First-principles data

With r²SCAN, we obtain for GaAu (space group Pm$\bar{3}$m, No. 221) a density of 12.68 g/cm³, a cohesive energy of 3.12 eV atom⁻¹ and a DOS(E$_{F}$) of 0.416 per eV per atom. With r²SCAN+rVV10, we obtain for Cd$_{4}$OS$_{3}$ (space group Pmn2$_{1}$, No. 31) a density of 5.20 g/cm³, a ΔE vs. competing phases of 44 meV per atom and a cohesive energy of 3.05 eV atom⁻¹. With r²SCAN, we obtain for MnCuCs$_{2}$Cl$_{6}$ (space group C2/m, No. 12) a density of 3.53 g/cm³, a ΔE vs. competing phases of 4 meV per atom and a cohesive energy of 3.31 eV atom⁻¹. Calculations on Sc$_{2}$YS$_{3}$ (space group P$\bar{3}$m1, No. 164) with r²SCAN yield a density of 4.04 g/cm³, a ΔE vs. competing phases of 22 meV per atom and a DOS(E$_{F}$) of 0.49 per eV per atom. Calculations on CrAl$_{3}$O$_{6}$ (space group R3, No. 146) with r²SCAN+U yield a density of 4.31 g/cm³ and a ΔE vs. competing phases of 16 meV per atom. With r²SCAN, we obtain for Pd$_{2}$La$_{3}$Ge$_{2}$ (space group Immm, No. 71) a density of 7.21 g/cm³, a ΔE vs. competing phases of 51 meV per atom, a cohesive energy of 4.88 eV atom⁻¹ and a DOS(E$_{F}$) of 0.82 per eV per atom. Calculations on In$_{2}$TeS$_{2}$ (space group Cc, No. 9) with r²SCAN+rVV10 yield a density of 4.81 g/cm³, a ΔE vs. competing phases of 60 meV per atom and a cohesive energy of 3.38 eV atom⁻¹. With r²SCAN+rVV10, we obtain for sulvanite copper niobium sulfide (space group P$\bar{4}$3m, No. 215) a density of 4.25 g/cm³, a ΔE vs. competing phases of -28 meV per atom and a cohesive energy of 4.62 eV atom⁻¹. Calculations on SnSiTe$_{3}$ (space group P$\bar{3}$1m, No. 162) with r²SCAN+rVV10 yield a density of 5.59 g/cm³, a ΔE vs. competing phases of -25 meV per atom, a cohesive energy of 3.35 eV atom⁻¹ and a DOS(E$_{F}$) of 0.40 per eV per atom. Calculations on B$_{10}$F$_{12}$ (space group I4$_{1}$/a, No. 88) with r²SCAN+rVV10 yield a density of 2.15 g/cm³, a ΔE vs. competing phases of 186 meV per atom and a cohesive energy of 5.35 eV atom⁻¹. Calculations on NaFe2GeN (space group Cmcm) with r²SCAN yield a density of 5.30 g/cm³, a ΔE vs. competing phases of 112 meV per atom, a cohesive energy of 3.89 eV atom⁻¹ and a DOS(E$_{F}$) of 0.33 per eV per atom. Experimentally, LaScO3 (Pnma) has a density of 5.786 g/cm³ (perovskite, from unit-cell volume). With r²SCAN, we obtain for orthorhombic lanthanum scandium oxide (space group Pnma, No. 62) a density of 5.78 g/cm³, a ΔE vs. competing phases of -63 meV per atom and a cohesive energy of 7.13 eV atom⁻¹. Calculations on CaAuTl (space group Pnma) with r²SCAN yield a density of 9.88 g/cm³, a ΔE vs. competing phases of 10 meV per atom, a cohesive energy of 3.13 eV atom⁻¹ and a DOS(E$_{F}$) of 0.49 per eV per atom. With r²SCAN, we obtain for Zr$_{3}$S (space group Cmcm, No. 63) a density of 6.49 g/cm³, a ΔE vs. competing phases of 28 meV per atom, a cohesive energy of 5.92 eV atom⁻¹ and a DOS(E$_{F}$) of 0.50 per eV per atom. With r²SCAN, we obtain for CsB$_{6}$ (space group Pm$\bar{3}$m, No. 221) a density of 4.00 g/cm³, a ΔE vs. competing phases of 132 meV per atom, a cohesive energy of 5.27 eV atom⁻¹ and a DOS(E$_{F}$) of 0.23 per eV per atom. With r²SCAN, we obtain for AlFeSi$_{2}$ (space group Cmcm, No. 63) a density of 4.50 g/cm³, a ΔE vs. competing phases of 66 meV per atom, a cohesive energy of 4.56 eV atom⁻¹ and a DOS(E$_{F}$) of 0.37 per eV per atom.